According to binary-encounter-Bethe (BEB) theory on G0W0 levels//ωB97X-D3(BJ), gaseous FeH2(CO)4 (name: tetracarbonyldihydridoiron) (remark: not checked against measurements) has a maximum total electron-impact ionization cross section of 16.2 Å² and an electron energy at the ionization cross section maximum of 98 eV.